low-density a-InGaZnO4 (ρ = 5.53 g/cm³), O atom (neighbours Ga at 1.83 Å (which has 4 O), Ga at 1.88 Å (4 O), Zn at 2.07 Å (5 O); 3.77 Å from the defect) at an O vacancy (charge 0; the missing O was bonded to 1 In, 2 Ga and 1 Zn; nearest metals Zn at 1.5 Å, Ga at 1.7 Å, Ga at 2.3 Å, In at 2.4 Å and Ga at 3.7 Å) by LAK ΔSCF on r²SCAN geometries (remark: not checked against measurements; a learned potential made the glass) -> XPS chemical shift ΔE_b of the O 1s level relative to its mean in the defect-free film 0.12 eV